Computed values

crystal; space group; case; theory; remark; result
GaSb; -; ruthenium at an interstitial site, in the growth regime where the defect forms most readily; r²SCAN+rVV10 with HSE06 band edges; -; formation energy with the Fermi level at midgap 3.52 eV
FeTi2(PO4)3; R-3c; -; DFT (r2SCAN); -; net magnetic moment μ 0.2 μB per atom
Y2BiWO8; Cmmm; (001) slab, terminated by half a layer of BiO2 over Y; DFT (r2SCAN); -; surface formation energy 0.8 J/m²
Nb4Mo3Ru; Pmmm; (011) slab, terminated by half a layer of NbRu over NbMo; DFT (r2SCAN); -; "average surface formation energy 3.13 J/m²; mean tensile surface stress averaged over in-plane directions 2.4 N/m"
NiSb2F12; P-1; (001) slab, terminated by F over F, F and Sb, from the bulk band edges; hybrid DFT (HSE06); -; electron affinity 5.6 eV
Ga7BN8; Cm; electron self-trapping; DFT (r2SCAN); no self-trapped carrier was found; self-trapping energy 0.00 eV
PdSe; P42/m; neutral Pd vacancy, site 2e at 0 0 0.25, Pd-rich; DFT (r2SCAN); -; "formation energy before relaxation 2.06 eV; change in total magnetization 0.0 μB"
BiNbO4; P-1; oxygen vacancy defect, Wyck. 2i, x/a = 0.46, y/b = 0.17, z/c = 0.86; r²SCAN with HSE06 band edges; -; "zero-phonon transition energy for hole capture by the q = 0 defect 2.54 eV; E_rel (h⁺ capture at q = 0) 0.94 eV; average phonon energy for hole capture in charge state 0 44 meV; classical barrier for nonradiative hole capture in charge state 0 0.68 eV; PL band maximum ħω_max for radiative capture of a VBM hole in charge state 0 1.60 eV; full width at half maximum of the emission band at 300 K for hole capture at charge 0 0.58 eV"
TlNdP2S7; P21/c; (110) slab, terminated by S over TlS, from the bulk band edges; r²SCAN+rVV10; 4f levels left out; VBM depth below vacuum 6.4 eV
ZrNi4Ag; F-43m; (111) slab, terminated by 3 Ni over Zr; DFT (r2SCAN); -; workfunction 4.9 eV
Ba(OH)2·H2O; Pmc21; (110) slab, terminated by O (out of OH) over H (out of OH) and BaH, from the bulk band edges; r²SCAN+rVV10; -; VBM depth below vacuum 5.2 eV
GaN; -; defect pair of a gallium interstitial and a substitutional indium impurity at the gallium site; hybrid DFT (HSE06); the host may rearrange around In_Ga–Ga_i(-1); "(1+/1-) defect level above the top of the valence band 3.18 eV; (1+/1-) defect level below the bottom of the conduction band 0.02 eV"
Fe3O2(BO3); P2/m; -; r²SCAN+U; -; "minimum B–O interatomic distance 1.37 angstrom; minimum Fe–O interatomic distance 1.96 angstrom"
In0.625Mo0.375P; F-43m; random mixed crystal; r²SCAN+rVV10; The cell didn't keep the structure that is given, since its atoms lie 0.42 Å (rms) from their sites, so its values are those of a distorted form; volume per atom 23 Å³ per atom
TbCo4B4; P42/nmc; (101) surface, ending in half a plane of Tb2B2 over Co, Co2B3, Co, Co, Co2B3, Co, Tb2B2 and Co; DFT (r2SCAN); -; workfunction 3.4 eV
diamond cubic Si; Fd-3m; interstitial N next to interstitial O; hybrid DFT (HSE06); -; "metastable (1+/0) defect level above the top of the valence band 1.10 eV; metastable (1+/0) defect level below the bottom of the conduction band 0.05 eV; metastable (0/1-) defect level above the top of the valence band 1.02 eV; metastable (0/1-) defect level below the bottom of the conduction band 0.12 eV"
C4H6AgN3; I-42d; nitrogen vacancy defect; DD-RSH-CAM; -; "(1+/0) defect level above the top of the valence band 2.45 eV; (1+/0) defect level below the bottom of the conduction band 3.99 eV; (0/1-) defect level above the top of the valence band 4.66 eV; (0/1-) defect level below the bottom of the conduction band 1.79 eV"
B-Ta2O5; C2/c; (001) slab, terminated by O over O; DFT (r2SCAN); -; surface formation energy 1.2 J/m²
SrPdO3; C2221; (110) surface, ending in Sr over O; DFT (r2SCAN); -; "offset of occupied surface levels above the VB edge 0.18 eV; isotropic surface stress f (tensile positive) 0.0 N/m"
Ca3Si2O7; Ima2; (100) slab, terminated by half a layer of Ca over O, from the bulk band edges; hybrid DFT (HSE06); -; VBM depth below vacuum 7.4 eV
Sr3In2P4; Pnnm; strontium vacancy defect, 4g site at (0.29, 0.2, 0); r²SCAN+rVV10 with HSE06 band edges; further charges may be stable; "(1-/2-) defect level above the top of the valence band 0.21 eV; (1-/2-) defect level below the bottom of the conduction band 1.12 eV"
BaNi2V2O8; R-3; (01-15) slab, terminated by O over 2 O; r²SCAN+U; -; surface formation energy 0.8 J/m²
Sr13Al6Si8O; C2/m; (001) slab, terminated by SrO over Si and, on the other side, terminated by Si over Sr; DFT (r2SCAN); -; "average surface formation energy 0.84 J/m²; mean tensile surface stress averaged over in-plane directions 0.7 N/m"
Ca2NF; Fd-3m; N vacancy, in the growth that favours it most; r²SCAN with HSE06 band edges; -; formation energy with the Fermi level at midgap 0.15 eV